DFT results

InGa₃Al₄Se₈ (indium gallium aluminum selenide) in No. 156, lead-on-gallium substitution (site 3 of 3), 1 in every 9 substituted / DD-RSH-CAM / largest local spin magnetic moment μ_spin 0.148 μ_B
TiVGe (titanium vanadium germanide) in No. 139 / r2SCAN / near-Fermi-level density of states (DOS, window half-width ≈ 0.2 eV) 0.522 states/eV per atom
Sn₈CdZnCu₆La₄ in No. 121 / WC / formation energy from the elements -0.49 eV atom⁻¹
SrMg₈Ir₄ intermetallic in No. 139, neutral boron interstitial, supercell of 52 atoms / optB88-vdW (remark: doubtful: the cells may differ in a second way, such as a distortion that only some of them made, so their differences needn't come from the stated change) / near-Fermi-level density of states (DOS, window half-width ≈ 0.4 eV) 0.574 states/eV per atom
A15 V₃Ge, lithium-on-germanium substitution, 1 in every 8 substituted / HSE06 (remark: doubtful: it includes the strain energy of another functional's geometry) / energy of substitution 4.18 eV
trilead tetraoxide in No. 55, bromine-on-lead substitution (site 2 of 2), 1 in every 12 substituted / N12 / total spin moment per cell 0.950 μ_B / largest local spin magnetic moment μ_spin 0.154 μ_B
Ag₅In intermetallic in No. 189, lead-on-indium substitution, 1 in every 6 substituted / PBEsol / energy of substitution 0.72 eV
VW₄Si₁₀ (vanadium tungsten silicide) in No. 69, (010) facet, film thickness 7.8 Å / r2SCAN+SOC (remark: doubtful: it includes the strain energy of another functional's geometry) / surface formation energy 2.55 J m⁻²